Calculated properties

SnGe2SiTe2S6 (P1) by r2SCAN meta-GGA -> formation energy referenced to the P-4 phases of SnGe2SiTe8 and SnGe2SiS8 19.03 meV atom⁻¹